Simulation summary

We ran r2SCAN+rVV10 on a vacuum-separated Hf0.5Zr0.5O2 (001) slab containing 6 cation planes and constructed from the non-centrosymmetric orthorhombic structure (space group Pca2_1) (polar axis c, Hf and Zr in alternate planes, 1×2 cell, with 2 × (OH⁻ added on the positive face and H⁺ added on the negative face), doped with 1 La for Hf and 1 interstitial H per 53 Å² cell, dopants in the outermost cation layer at the polarization's negative face) (remark: not checked against measurements; sensitive to the arrangement of H) and found that its change on doping in the vacuum-level step (polarization's positive face minus polarization's negative face) is 0.49 eV.

When a vacuum-separated HfO2 (001) slab containing 6 cation planes and constructed from the non-centrosymmetric orthorhombic structure (space group Pca2_1) (polar c axis, 1×2 supercell, 2 OH⁻ adsorbed on the positive surface and as many H⁺ on the negative, 2 Dy substituting for Hf and 1 O vacancy, all per 52 Å² cell, dopants in the central layers) is calculated with PBEsol on r2SCAN+rVV10 geometries (remark: not checked against measurements; the doped film is only metastable; sensitive to the arrangement of H; its sign can depend on which middle layer the dopants took), the change on doping in the vacuum-level step (polarization's positive face minus polarization's negative face) is -1.38 eV.

When a vacuum-separated Hf0.5Zr0.5O2 (001) slab containing 6 cation planes and constructed from the non-centrosymmetric orthorhombic structure (space group Pca2_1) (polar axis c, Hf and Zr in alternate planes, 1×2 cell, with 2 × (OH⁻ added on the positive face and H⁺ added on the negative face), doped with 1 Si for Hf per 53 Å² cell, dopants in the middle layers) is calculated with PBEsol on r2SCAN+rVV10 geometries (remark: not checked against measurements; the doped film is only metastable; sensitive to the arrangement of H; its sign can depend on which middle layer the dopants took), the change on doping in the vacuum-level step (polarization's positive face minus polarization's negative face) is 1.02 eV.

When a vacuum-separated HfO2 (001) slab containing 6 cation planes and constructed from the non-centrosymmetric orthorhombic structure (space group Pca2_1) (polar c axis, 1×2 supercell, 2 OH⁻ adsorbed on the positive surface and as many H⁺ on the negative, 2 Nd substituting for Hf and 1 O vacancy, all per 52 Å² cell, dopants in the central layers) is calculated with LDA on r2SCAN+rVV10 geometries (remark: not checked against measurements; the doped film is only metastable; sensitive to the arrangement of H; its sign can depend on which middle layer the dopants took), the change on doping in the vacuum-level step (polarization's positive face minus polarization's negative face) is -1.41 eV.

We ran r2SCAN+rVV10 on a free-standing (001) film of 6 cation layers cut from polar orthorhombic (Pca21) HfO2 (polar axis c, 1×2 cell, with 2 × (OH⁻ added on the positive face and H⁺ added on the negative face), doped with 1 Al for Hf and 1 interstitial H per 52 Å² cell, dopants in the outermost cation layer at the polarization's positive face) (remark: not checked against measurements; sensitive to the arrangement of H) and found that its change on doping in the vacuum-level step (polarization's positive face minus polarization's negative face) is -0.30 eV.

When a vacuum-separated HfO2 (001) slab containing 6 cation planes and constructed from the non-centrosymmetric orthorhombic structure (space group Pca2_1) (P along [001], 1×2 supercell, 2 each of OH⁻ on the (+) polar surface and H⁺ on the (−) polar surface, Hf-site doping with 2 Sc plus 1 O vacancy per 52 Å² supercell, Sc in cation layer 1 counted from the (−) surface) is calculated with LDA on r2SCAN+rVV10 geometries (remark: not checked against measurements; sensitive to the arrangement of H), the change on doping in the vacuum-level step (polarization's positive face minus polarization's negative face) is 0.00 eV.